- marcasite-type RuN₂: HSE06 hybrid DFT lowest optical phonon frequency at Γ (imaginary shown as negative) 164.4 cm^-1
- intermetallic YMn₂In (R3m, No. 160): MACE-MPA-0 (machine-learned potential) lowest optical phonon frequency at Γ (imaginary shown as negative) 111.5 cm^-1
- ordered Cd₀.₅Zn₀.₅Se₀.₂₅Te₀.₇₅ (Cm, No. 8), at the lattice parameters of Mg₂Zn₂SeTe₃: GGA-PBEsol lowest optical phonon frequency at Γ (imaginary shown as negative) 29.43 cm^-1
- ordered AgGaS₁.₅Te₀.₅ (C2, No. 5): GGA-PBEsol lowest optical phonon frequency at Γ (imaginary shown as negative) 23.01 cm^-1
- sodium scandium ruthenium hydride NaScRuH₆ (F4̄3m, No. 216): GGA-PBEsol lowest optical phonon frequency at Γ (imaginary shown as negative) 182.5 cm^-1, orientationally averaged electronic relative permittivity ε_r,∞ 6.631, n_∞ (orientational average) 2.575, refractive index difference n_e − n_o 0.000
- Pt₃Pd₃Ag₃In₂Ga (Cmm2, No. 35): GGA-PBEsol lowest optical phonon frequency at Γ (imaginary shown as negative) 72.07 cm^-1
- Mg2CdZnSe4 (Cm), +0.8% biaxial strain in the (001) plane: r2SCAN meta-GGA lowest optical phonon frequency at Γ (imaginary shown as negative) 45.79 cm^-1, orientationally averaged electronic relative permittivity ε_r,∞ 5.189, n_∞ (orientational average) 2.278
- potassium barium phosphide KBaP (F4̄3m, No. 216): PET-OMat-S (machine-learned potential) lowest optical phonon frequency at Γ (imaginary shown as negative) 115.3 cm^-1